rhombohedral Ga4CdSb4S (R3m, rhombohedral), (11-20) surface, terminated by Ga4CdSb4S over Ga4CdSb4S by r2SCAN+rVV10 -> outward relaxation of surface Ga atoms relative to the slab center -0.47 Å, outward relaxation of surface Sb atoms relative to the slab center 0.32 Å, outward relaxation of surface S atoms relative to the slab center -0.17 Å, outward relaxation of surface Cd atoms relative to the slab center -0.67 Å
orthorhombic AlSr3As3 (Cmce, orthorhombic), (100) surface, terminated by 2 Sr over 2 As by r2SCAN+rVV10 -> outward relaxation of surface Sr atoms relative to the slab center -0.09 Å
Ba4P2O (I4/mmm), (101) surface, ending in half a plane of BaO over Ba by r2SCAN+rVV10 -> outward relaxation of surface Ba atoms relative to the slab center -0.05 Å, outward relaxation of surface O atoms relative to the slab center -0.14 Å
tetragonal Ti3Ba4O10 (I4/mmm, tetragonal), (100) surface, terminated by Ti3Ba4O10 over Ti3Ba4O10 by r2SCAN -> outward relaxation of surface Ba atoms relative to the slab center -0.07 Å, outward relaxation of surface Ti atoms relative to the slab center -0.16 Å
orthorhombic ZnBaGeSe4 (Ama2, orthorhombic), (100) surface, terminated by half a layer of Ba over Se by r2SCAN+rVV10 -> outward relaxation of surface Ba atoms relative to the slab center -0.53 Å
orthorhombic AsPO4 (Pnma, orthorhombic), (011) surface, terminated by As over O by r2SCAN+rVV10 -> outward relaxation of surface As atoms relative to the slab center -0.54 Å
monoclinic Na2Te2O5 (C2/c, monoclinic), (001) surface, terminated by O over Te, Na, 2 O, O, Te, Na, 2 O, Na, Te, O, 2 O, Na, Te, O and TeO by r2SCAN -> outward relaxation of surface O atoms relative to the slab center -0.20 Å
monoclinic ZrCu2Sr2Se5 (C2/m, monoclinic), (10-1) surface, terminated by Cu over Se by r2SCAN -> outward relaxation of surface Cu atoms relative to the slab center -0.42 Å
LaRhGe3 (I4mm), (100) surface, ending in LaRhGe3 over LaRhGe3 by r2SCAN -> outward relaxation of surface La atoms relative to the slab center -0.20 Å, outward relaxation of surface Rh atoms relative to the slab center -0.17 Å, outward relaxation of surface Ge atoms relative to the slab center 0.06 Å
hexagonal GdB2 (P6/mmm, hexagonal), (0001) surface, terminated by half a layer of Gd over 2 B by r2SCAN -> outward relaxation of surface Gd atoms relative to the slab center -0.22 Å
cubic CoU (I2_13, cubic), (100) surface, terminated by Co over U by r2SCAN -> outward relaxation of surface Co atoms relative to the slab center -0.25 Å
Ho2Al (Pnma), (001) surface, ending in Ho over Al by r2SCAN -> outward relaxation of surface Ho atoms relative to the slab center -0.09 Å
GdH3 (P63/mmc), (10-11) surface, ending in Gd over 2 H by r2SCAN -> outward relaxation of surface Gd atoms relative to the slab center -0.10 Å
orthorhombic Ru2Si (Pnma, orthorhombic), (001) surface, terminated by Ru over Si by r2SCAN -> outward relaxation of surface Ru atoms relative to the slab center -0.26 Å
tetragonal ZnCuPt2 (I4/mmm, tetragonal), (112) surface, terminated by ZnCuPt2 over ZnCuPt2 by r2SCAN -> outward relaxation of surface Pt atoms relative to the slab center -0.06 Å, outward relaxation of surface Zn atoms relative to the slab center 0.03 Å, outward relaxation of surface Cu atoms relative to the slab center 0.01 Å
tetragonal CuEuTeF (P4/nmm, tetragonal), (102) surface, terminated by CuF over Te by r2SCAN -> outward relaxation of surface Cu atoms relative to the slab center -0.72 Å, outward relaxation of surface F atoms relative to the slab center -0.12 Å
orthorhombic BiYO3 (Pnma, orthorhombic), (100) surface, terminated by 2 O over O by r2SCAN -> outward relaxation of surface O atoms relative to the slab center -0.23 Å
tetragonal Ga5Mg2 (I4/mmm, tetragonal), (110) surface, terminated by Mg over 4 Ga by r2SCAN -> outward relaxation of surface Mg atoms relative to the slab center 0.03 Å
TmVO4 (I41/amd), (100) surface, ending in O over TmVO2 by r2SCAN -> outward relaxation of surface O atoms relative to the slab center -0.06 Å
tetragonal Au3Ca5 (I4/mcm, tetragonal), (101) surface, terminated by half a layer of Ca over Ca and Au by r2SCAN -> outward relaxation of surface Ca atoms relative to the slab center -0.04 Å
trigonal In2Ti6N (P-3m1, trigonal), (10-10) surface, terminated by TiIn over 2 Ti by r2SCAN -> outward relaxation of surface Ti atoms relative to the slab center -0.10 Å, outward relaxation of surface In atoms relative to the slab center 0.01 Å
MnRhSi (Pnma), (100) surface, ending in Mn over Rh by r2SCAN -> outward relaxation of surface Mn atoms relative to the slab center -0.21 Å
orthorhombic UCuKS3 (Cmcm, orthorhombic), (010) surface, terminated by K over 2 S by r2SCAN -> outward relaxation of surface K atoms relative to the slab center -0.45 Å
monoclinic Pd2BaSe4 (P2_1/m, monoclinic), (201) surface, terminated by Se (out of BaPdSe) over 3 Se, BaPd (out of BaPdSe) and 2 Pd by r2SCAN+rVV10 -> outward relaxation of surface Se atoms relative to the slab center -0.64 Å